Computed values

With RPBE, we obtain for H at a vacancy of Ru near Ru on Al's site in ruthenium aluminide (space group Pm$\bar{3}$m) (remark: not checked against measurements; it's magnetic in only some functionals) a relative formation energy of H (most stable site = 0) under extreme Ru-rich conditions, at which a native defect forms at no energy cost of 1.32 eV, a relative formation energy of H (most stable site = 0) under extreme Al-rich conditions, at which a native defect forms at no energy cost of 2.36 eV and a formation energy above that of the most favorable H site, for chemical potentials at the middle of their allowed range of 1.84 eV.